Relaxed structures from a DFT study of SiHCl2 adsorbed on Ru/Si-terminated CsCl-type RuSi(110) precovered with 14.4 Si per nm²

They can include metastable forms and reference structures, such as a clean host or a free molecule. Learned potentials proposed many of the starting structures, and made any amorphous part.

A slab (Cl2HRu32Si47), relaxed in rev-vdW-DF2 with the first 32 atoms held:
82
Lattice="10.1525 0 0 -3.3842 9.5719 0 0 0 25" pbc="T T F"
Ru 0.846 1.196 6
Si 3.384 1.196 6
Ru 5.922 1.196 6
Si 8.46 1.196 6
Si 0 3.59 6
Ru 2.538 3.59 6
Si 5.076 3.59 6
Ru 7.614 3.59 6
Ru -0.846 5.982 6
Si 1.692 5.982 6
Ru 4.23 5.982 6
Si 6.768 5.982 6
Si -1.692 8.375 6
Ru 0.846 8.375 6
Si 3.384 8.375 6
Ru 5.922 8.375 6
Si 0 0 8.072
Ru 2.538 0 8.072
Si 5.076 0 8.072
Ru 7.614 0 8.072
Ru -0.846 2.393 8.072
Si 1.692 2.393 8.072
Ru 4.23 2.393 8.072
Si 6.768 2.393 8.072
Si -1.692 4.786 8.072
Ru 0.846 4.786 8.072
Si 3.384 4.786 8.072
Ru 5.922 4.786 8.072
Ru -2.538 7.179 8.072
Si 0 7.179 8.072
Ru 2.538 7.179 8.072
Si 5.076 7.179 8.072
Ru 0.844 1.2 10.145
Si 3.412 1.235 10.122
Ru 5.912 1.197 10.146
Ru 2.537 3.597 10.133
Si 5.095 3.617 10.133
Ru 7.615 3.587 10.131
Ru 4.244 5.977 10.142
Si 6.8 6.017 10.143
Ru 0.833 8.377 10.114
Si 8.437 1.145 10.178
Si -0.026 3.541 10.171
Si 1.661 5.929 10.154
Ru -0.863 5.986 10.17
Si 3.356 8.323 10.155
Si -1.688 8.394 10.157
Ru 5.943 8.369 10.152
Si 6.725 2.426 12.139
Si -0.046 7.242 12.135
Si 0.038 0.044 12.234
Ru 2.625 0.154 12.192
Ru 9.14 2.241 12.232
Si 1.705 2.379 12.174
Ru 4.293 2.544 12.223
Ru 0.753 4.601 12.226
Si -1.672 4.735 12.195
Si 3.412 4.814 12.222
Ru 6.016 4.921 12.21
Ru 2.372 7.028 12.169
Si 5.078 7.146 12.175
Ru 4.131 9.378 12.199
Si 1.718 9.528 12.161
Ru -2.476 7.364 12.339
Si 3.968 0.939 14.25
Si 7.378 5.714 14.305
Si 6.281 0.134 14.427
Si 7.679 2.026 14.412
Si 6.006 3.78 14.44
Si 3.177 6.029 14.44
Si 0.938 6.801 14.356
Si 4.483 7.999 14.444
Si -0.802 8.501 14.355
Si -0.241 1.227 14.506
Si 1.097 3.172 14.468
Si 3.618 3.417 14.51
Si -0.459 4.918 14.456
Si 6.928 8.225 14.746
Si 7.162 7.794 17.035
H -1.824 6.942 17.414
Cl 5.456 6.872 17.8
Cl 0.641 0.036 18.033

A slab (Cl2HRu32Si47), relaxed in rev-vdW-DF2 with the first 32 atoms held:
82
Lattice="10.1525 0 0 -3.3842 9.5719 0 0 0 25" pbc="T T F"
Ru 0.846 1.196 6
Si 3.384 1.196 6
Ru 5.922 1.196 6
Si 8.46 1.196 6
Si 0 3.59 6
Ru 2.538 3.59 6
Si 5.076 3.59 6
Ru 7.614 3.59 6
Ru -0.846 5.982 6
Si 1.692 5.982 6
Ru 4.23 5.982 6
Si 6.768 5.982 6
Si -1.692 8.375 6
Ru 0.846 8.375 6
Si 3.384 8.375 6
Ru 5.922 8.375 6
Si 0 0 8.072
Ru 2.538 0 8.072
Si 5.076 0 8.072
Ru 7.614 0 8.072
Ru -0.846 2.393 8.072
Si 1.692 2.393 8.072
Ru 4.23 2.393 8.072
Si 6.768 2.393 8.072
Si -1.692 4.786 8.072
Ru 0.846 4.786 8.072
Si 3.384 4.786 8.072
Ru 5.922 4.786 8.072
Ru -2.538 7.179 8.072
Si 0 7.179 8.072
Ru 2.538 7.179 8.072
Si 5.076 7.179 8.072
Ru 0.844 1.195 10.148
Si -0.021 3.541 10.149
Ru 2.551 3.585 10.121
Si 5.095 3.622 10.139
Ru 7.607 3.583 10.117
Ru -0.855 5.972 10.148
Si 6.801 6.025 10.134
Si -1.667 8.409 10.139
Ru 0.836 8.369 10.129
Ru 5.925 8.376 10.12
Si 8.428 1.149 10.165
Si 3.402 1.221 10.174
Ru 5.906 1.192 10.161
Si 1.66 5.934 10.177
Ru 4.223 5.986 10.152
Si 3.362 8.329 10.164
Si 0.015 0.028 12.21
Ru 2.647 0.138 12.224
Ru 9.158 2.259 12.203
Si 1.707 2.363 12.191
Si 6.729 2.441 12.157
Ru 4.286 2.569 12.241
Ru 0.778 4.591 12.189
Si -1.649 4.739 12.177
Si 3.403 4.832 12.217
Ru 6.025 4.919 12.189
Ru 2.369 7.052 12.228
Si -0.056 7.202 12.181
Si 5.084 7.155 12.19
Ru -2.478 7.338 12.205
Ru 4.162 9.389 12.206
Si 1.731 9.518 12.182
Si 4.16 1.074 14.225
Si 7.536 5.881 14.275
Si 6.438 0.234 14.434
Si -0.133 1.367 14.431
Si 7.772 2.17 14.426
Si -0.322 5.089 14.409
Si 1.22 3.317 14.479
Si 3.737 3.582 14.511
Si 6.144 3.982 14.49
Si 3.226 6.165 14.453
Si 1 7.04 14.472
Si 4.659 8.089 14.496
Si -2.936 8.411 14.46
Si -0.558 8.839 14.97
Si -0.465 9.187 17.284
Cl 1.569 1.107 17.82
H 4.237 0.006 17.863
Cl -1.046 7.419 18.214

A slab (Cl2HRu32Si47), relaxed in rev-vdW-DF2 with the first 32 atoms held:
82
Lattice="10.1525 0 0 -3.3842 9.5719 0 0 0 25" pbc="T T F"
Ru 0.846 1.196 6
Si 3.384 1.196 6
Ru 5.922 1.196 6
Si 8.46 1.196 6
Si 0 3.59 6
Ru 2.538 3.59 6
Si 5.076 3.59 6
Ru 7.614 3.59 6
Ru -0.846 5.982 6
Si 1.692 5.982 6
Ru 4.23 5.982 6
Si 6.768 5.982 6
Si -1.692 8.375 6
Ru 0.846 8.375 6
Si 3.384 8.375 6
Ru 5.922 8.375 6
Si 0 0 8.072
Ru 2.538 0 8.072
Si 5.076 0 8.072
Ru 7.614 0 8.072
Ru -0.846 2.393 8.072
Si 1.692 2.393 8.072
Ru 4.23 2.393 8.072
Si 6.768 2.393 8.072
Si -1.692 4.786 8.072
Ru 0.846 4.786 8.072
Si 3.384 4.786 8.072
Ru 5.922 4.786 8.072
Ru -2.538 7.179 8.072
Si 0 7.179 8.072
Ru 2.538 7.179 8.072
Si 5.076 7.179 8.072
Ru 0.844 1.2 10.144
Si 3.412 1.235 10.123
Ru 5.912 1.197 10.146
Ru 2.537 3.596 10.133
Si 5.095 3.617 10.133
Ru 7.615 3.587 10.131
Ru 4.244 5.976 10.142
Si 6.8 6.016 10.143
Ru 0.833 8.376 10.114
Si 8.437 1.145 10.178
Si -0.026 3.541 10.171
Si 1.661 5.929 10.154
Ru -0.863 5.986 10.17
Si 3.356 8.323 10.155
Si -1.688 8.394 10.157
Ru 5.943 8.368 10.152
Si 6.725 2.425 12.139
Si -0.046 7.242 12.134
Si 0.038 0.043 12.234
Ru 2.624 0.154 12.192
Ru 9.14 2.241 12.232
Si 1.705 2.378 12.174
Ru 4.293 2.543 12.223
Ru 0.752 4.601 12.226
Si -1.672 4.734 12.195
Si 3.412 4.813 12.223
Ru 6.015 4.92 12.209
Ru 2.373 7.028 12.169
Si 5.078 7.145 12.175
Ru 4.131 9.378 12.199
Si 1.718 9.528 12.161
Ru -2.477 7.364 12.34
Si 3.967 0.937 14.25
Si 7.376 5.71 14.305
Si 6.28 0.132 14.427
Si 7.679 2.023 14.411
Si 6.004 3.775 14.438
Si 3.177 6.026 14.44
Si 0.938 6.797 14.355
Si 4.482 7.997 14.444
Si -0.802 8.496 14.353
Si -0.241 1.224 14.506
Si 1.096 3.169 14.467
Si 3.617 3.413 14.511
Si -0.461 4.916 14.457
Si 6.928 8.22 14.745
Si 7.169 7.781 17.031
H -1.82 6.922 17.401
Cl 5.459 6.872 17.802
Cl 0.668 0.02 18.031

A slab (Cl2HRu32Si47), relaxed in rev-vdW-DF2 with the first 32 atoms held:
82
Lattice="10.1525 0 0 -3.3842 9.5719 0 0 0 25" pbc="T T F"
Ru 0.846 1.196 6
Si 3.384 1.196 6
Ru 5.922 1.196 6
Si 8.46 1.196 6
Si 0 3.59 6
Ru 2.538 3.59 6
Si 5.076 3.59 6
Ru 7.614 3.59 6
Ru -0.846 5.982 6
Si 1.692 5.982 6
Ru 4.23 5.982 6
Si 6.768 5.982 6
Si -1.692 8.375 6
Ru 0.846 8.375 6
Si 3.384 8.375 6
Ru 5.922 8.375 6
Si 0 0 8.072
Ru 2.538 0 8.072
Si 5.076 0 8.072
Ru 7.614 0 8.072
Ru -0.846 2.393 8.072
Si 1.692 2.393 8.072
Ru 4.23 2.393 8.072
Si 6.768 2.393 8.072
Si -1.692 4.786 8.072
Ru 0.846 4.786 8.072
Si 3.384 4.786 8.072
Ru 5.922 4.786 8.072
Ru -2.538 7.179 8.072
Si 0 7.179 8.072
Ru 2.538 7.179 8.072
Si 5.076 7.179 8.072
Ru 0.842 1.196 10.146
Si -0.021 3.542 10.149
Ru 2.55 3.585 10.12
Si 5.095 3.622 10.139
Ru 7.606 3.583 10.118
Ru -0.856 5.973 10.149
Si 6.801 6.024 10.134
Si -1.667 8.41 10.139
Ru 0.837 8.366 10.128
Ru 5.926 8.375 10.121
Si 8.428 1.149 10.165
Si 3.402 1.222 10.171
Ru 5.906 1.19 10.161
Si 1.66 5.934 10.177
Ru 4.223 5.986 10.154
Si 3.362 8.329 10.164
Si 0.017 0.03 12.207
Ru 2.646 0.141 12.215
Ru 9.157 2.26 12.204
Si 1.707 2.364 12.19
Si 6.728 2.44 12.157
Ru 4.286 2.57 12.239
Ru 0.779 4.592 12.188
Si -1.648 4.737 12.177
Si 3.404 4.832 12.22
Ru 6.027 4.921 12.192
Ru 2.37 7.052 12.23
Si -0.056 7.205 12.183
Si 5.084 7.156 12.195
Ru -2.478 7.341 12.21
Ru 4.162 9.389 12.206
Si 1.73 9.516 12.18
Si 4.155 1.063 14.219
Si 7.532 5.875 14.27
Si 6.431 0.228 14.436
Si -0.132 1.368 14.431
Si 7.769 2.161 14.427
Si -0.322 5.088 14.405
Si 1.221 3.316 14.477
Si 3.736 3.574 14.512
Si 6.142 3.972 14.489
Si 3.228 6.164 14.455
Si 1 7.04 14.475
Si 4.66 8.091 14.499
Si -2.924 8.416 14.46
Si -0.549 8.838 15.008
Si -0.428 9.253 17.32
Cl 1.697 1.277 17.782
Cl 4.889 0.196 17.891
H -0.845 8.131 18.213

A slab (Cl2HRu32Si47), relaxed in rev-vdW-DF2 with the first 32 atoms held:
82
Lattice="10.1525 0 0 -3.3842 9.5719 0 0 0 25" pbc="T T F"
Ru 0.846 1.196 6
Si 3.384 1.196 6
Ru 5.922 1.196 6
Si 8.46 1.196 6
Si 0 3.59 6
Ru 2.538 3.59 6
Si 5.076 3.59 6
Ru 7.614 3.59 6
Ru -0.846 5.982 6
Si 1.692 5.982 6
Ru 4.23 5.982 6
Si 6.768 5.982 6
Si -1.692 8.375 6
Ru 0.846 8.375 6
Si 3.384 8.375 6
Ru 5.922 8.375 6
Si 0 0 8.072
Ru 2.538 0 8.072
Si 5.076 0 8.072
Ru 7.614 0 8.072
Ru -0.846 2.393 8.072
Si 1.692 2.393 8.072
Ru 4.23 2.393 8.072
Si 6.768 2.393 8.072
Si -1.692 4.786 8.072
Ru 0.846 4.786 8.072
Si 3.384 4.786 8.072
Ru 5.922 4.786 8.072
Ru -2.538 7.179 8.072
Si 0 7.179 8.072
Ru 2.538 7.179 8.072
Si 5.076 7.179 8.072
Ru 0.843 1.2 10.144
Si 3.412 1.235 10.124
Ru 5.912 1.196 10.147
Ru 2.539 3.595 10.13
Si 5.096 3.618 10.134
Ru 7.614 3.587 10.13
Ru 4.242 5.977 10.143
Si 6.802 6.02 10.148
Ru 0.834 8.376 10.115
Ru 5.941 8.37 10.148
Si 8.435 1.144 10.179
Si -0.026 3.539 10.168
Si 1.66 5.929 10.157
Ru -0.863 5.986 10.168
Si 3.356 8.322 10.155
Si -1.687 8.394 10.158
Si 6.724 2.425 12.144
Si -0.048 7.242 12.142
Si 0.04 0.043 12.236
Ru 2.624 0.149 12.192
Ru 9.14 2.241 12.23
Si 1.703 2.375 12.174
Ru 4.29 2.544 12.221
Ru 0.754 4.596 12.22
Si -1.669 4.732 12.192
Si 3.408 4.814 12.217
Ru 6.016 4.916 12.211
Ru 2.372 7.028 12.175
Si 5.081 7.145 12.178
Ru 4.132 9.377 12.198
Si 1.718 9.528 12.161
Ru -2.481 7.359 12.325
Si 3.987 0.962 14.251
Si 7.402 5.728 14.301
Si 6.294 0.151 14.425
Si 7.688 2.046 14.418
Si 3.186 6.057 14.436
Si 0.944 6.831 14.374
Si 4.509 8.026 14.442
Si -0.772 8.545 14.382
Si -0.233 1.242 14.502
Si 1.109 3.188 14.469
Si 3.631 3.452 14.502
Si 6.024 3.812 14.459
Si -0.44 4.939 14.452
Si 6.982 8.25 14.749
Si 6.969 7.687 17.027
H 5.945 6.675 17.422
Cl -1.341 6.967 17.68
Cl 6.545 9.415 18.116
